Calculated properties

Task: estimate the ωB97M-V//ωB97X-D3(BJ) result for gaseous Co(tBu-dad) (name: (1,4-di-tert-butyl-1,4-diazabutadiene)cobalt) (remark: not checked against measurements; a ground state's spin is unsure).
Answer: adiabatic ionization potential 5.20 eV, adiabatic electron affinity EA_ad 0.80 eV and vertical photodetachment energy of the anion 0.96 eV